Simulation summary

CH$_3$CH$_2$CH$_2$C(ads) → CH$_2$CH$_2$CH$_2$C(ads) + H(ads) on the Ru(0001) surface / optB88-vdW//rev-vdW-DF2 (remark: the same calculation in rev-vdW-DF2 missed its lab check) / activation energy from the adsorbed reactant: 0.77 eV
the reaction Mo(NH3)Cl2* → Mo(NH3)Cl* + Cl* on Mo/N-terminated β-Mo2N(001) / rev-vdW-DF2 (remark: this method missed its lab check) / activation energy from the adsorbed reactant: 0.45 eV
dissociation of adsorbed Al(CH$_2$CHCH$_2$)Cl$_2$ into adsorbed Al(CH$_2$CHCH$_2$)Cl and Cl on the Al/Rh-terminated RhAl(110) surface / rev-vdW-DF2 (remark: this method missed its lab check) / activation energy from the adsorbed reactant: 0.16 eV / transition-state energy referenced to the vapour-phase reactant: -2.40 eV
dissociation of adsorbed CpH into adsorbed Cp and H on Ir(211) / r2SCAN+rVV10//rev-vdW-DF2 (remark: the same calculation in rev-vdW-DF2 missed its lab check) / activation energy from the adsorbed reactant: 0.69 eV / transition-state energy referenced to the vapour-phase reactant: -3.07 eV
dissociation of adsorbed PF$_3$ into PF$_2$* and F* on Al-terminated RuAl(100) / r2SCAN+rVV10//rev-vdW-DF2 (remark: the same calculation in rev-vdW-DF2 missed its lab check; an adsorbate has partly split; the saddle has no imaginary mode on a rigid slab) / activation energy from the adsorbed reactant: 0.02 eV
the reaction SiBr2I2* → SiBr2I* + I* on Si-terminated NbSi2(10-12) / rev-vdW-DF2 (remark: this method missed its lab check) / activation energy from the adsorbed reactant: 0.00 eV / transition-state energy referenced to the vapour-phase reactant: -0.78 eV
decomposition of adsorbed CHCCHCO to adsorbed CHCCH and adsorbed CO on the Rh(111) surface / rev-vdW-DF2 (remark: this method missed its lab check) / activation energy from the adsorbed reactant: 0.69 eV / transition-state energy referenced to the vapour-phase reactant: -3.44 eV
the reaction SiBr3Cl* → SiBr2Cl* + Br* on Si-terminated ZrSi2(021) (axes c < a < b) / r2SCAN+rVV10//rev-vdW-DF2 (remark: the same calculation in rev-vdW-DF2 missed its lab check) / activation energy from the adsorbed reactant: 0.30 eV / transition-state energy referenced to the vapour-phase reactant: -0.19 eV
reaction Ru(acac)2* → Ru(acac)* + acac* on Ru/Si-terminated CsCl-type RuSi(110), acac: acetylacetonate / r2SCAN+rVV10//rev-vdW-DF2 (remark: the same calculation in rev-vdW-DF2 missed its lab check; the surface itself rearranges; DFT didn't follow the whole path) / activation energy from the adsorbed reactant: 0.95 eV
the reaction BH2OC(CH3)(CHC(CH3)(O))* → acac* + BH2* on Mo(321), acac: acetylacetonate / optB88-vdW//rev-vdW-DF2 (remark: the same calculation in rev-vdW-DF2 missed its lab check) / activation energy from the adsorbed reactant: 0.43 eV / transition-state energy referenced to the vapour-phase reactant: -2.92 eV
dissociation of adsorbed SiHBr$_2$ into SiBr$_2$* and H* on Si-terminated Mo$_3$Si(110) / rev-vdW-DF2 (remark: this method missed its lab check) / activation energy from the adsorbed reactant: 0.45 eV
Ti(HCl)(NH)Cl* → Ti(NH)Cl* + HCl* on N/Ti-terminated TiN(100) / rev-vdW-DF2 (remark: this method missed its lab check; freeing the products takes more than this barrier; a reactant or product has no intact minimum) / activation energy from the adsorbed reactant: 0.04 eV
surface reaction CH3C(C)N_ads → CH3CC_ads + N_ads on NiAl(110), Al/Ni termination / RPBE//rev-vdW-DF2 / activation energy from the adsorbed reactant: 1.20 eV
dissociation of adsorbed AlH(N(CH$_3$)$_3$) into adsorbed AlH and adsorbed N(CH$_3$)$_3$ on Pt(111) / rev-vdW-DF2 (remark: this method missed its lab check; a pose with a barely broken bond is lower) / activation energy from the adsorbed reactant: 0.70 eV
loss of one N(CH$_3$)$_2$ ligand from Al(N(CH$_3$)$_2$)2(Me-amd)* to give Al(N(CH$_3$)$_2$)(Me-amd)* + N(CH$_3$)$_2$* on CoAl(110) (Al/Co-terminated), Me-amd: N,N'-dimethylacetamidinate / optB88-vdW//rev-vdW-DF2 (remark: the same calculation in rev-vdW-DF2 missed its lab check; the program warned about an electronic state; a lower path, on which other bonds change too, may exist) / activation energy from the adsorbed reactant: 0.77 eV / transition-state energy referenced to the vapour-phase reactant: -1.49 eV
reaction Zn(C2H5)(acac)* → Zn(acac)* + C2H5* on Cu(111), acac: acetylacetonate / rev-vdW-DF2 (remark: this method missed its lab check) / activation energy from the adsorbed reactant: 0.29 eV / transition-state energy referenced to the vapour-phase reactant: -0.90 eV
the reaction TiCl2* → TiCl* + Cl* on Si/Ti-terminated C54-TiSi2(131) (axes a < b < c) / optB88-vdW//rev-vdW-DF2 (remark: the same calculation in rev-vdW-DF2 missed its lab check; the saddle has no imaginary mode on a rigid slab) / activation energy from the adsorbed reactant: 1.16 eV
CH$_3$CH$_2$CH$_2$C(ads) → CH$_3$CH$_2$CHC(ads) + H(ads) on the Ni(111) surface / RPBE//rev-vdW-DF2 / activation energy from the adsorbed reactant: 0.95 eV
reaction Ta(N(CH3)2)3N* → Ta(N(CH3)2)2N* + N(CH3)2* on N-terminated ε-TaN(10-11) / optB88-vdW//rev-vdW-DF2 (remark: the same calculation in rev-vdW-DF2 missed its lab check) / activation energy from the adsorbed reactant: 0.26 eV
dissociation of adsorbed CH$_3$N into adsorbed CH$_2$N and H on the Hf/N-terminated HfN(100) surface / r2SCAN+rVV10//rev-vdW-DF2 (remark: the same calculation in rev-vdW-DF2 missed its lab check; the program warned about an electronic state) / activation energy from the adsorbed reactant: 0.49 eV
C$_2$H$_5$* dissociation to CH$_3$* and CH$_2$* on the silicon-terminated hexagonal MoSi$_2$(10$\bar{1}$1) surface / optB88-vdW//rev-vdW-DF2 (remark: the same calculation in rev-vdW-DF2 missed its lab check) / activation energy from the adsorbed reactant: 2.10 eV
dissociation of adsorbed AlClI into AlI* and Cl* on Al-terminated Al$_3$Ti(110) / RPBE//rev-vdW-DF2 / activation energy from the adsorbed reactant: 0.37 eV
Co(CO)$_2$(NO)* → Co(CO)$_2$* + NO* on Co/Si-terminated CoSi$_2$(110) / optB88-vdW//rev-vdW-DF2 (remark: the same calculation in rev-vdW-DF2 missed its lab check) / activation energy from the adsorbed reactant: 0.41 eV
the reaction WO(OH)* → WO* + OH* on Si-terminated tetragonal WSi2(112) / RPBE//rev-vdW-DF2 / activation energy from the adsorbed reactant: 0.30 eV